Simulation summary

r²SCAN+rVV10 run on Cr(CO)₆/anatase-TiO₂(101), clean surface, 0.86 intact molecules per nm² finished: shortest interfacial O-Ti bond, adsorbate O to substrate Ti = 2.55 Å, maximum adsorption-induced Cr–C bond length change = -0.025 Å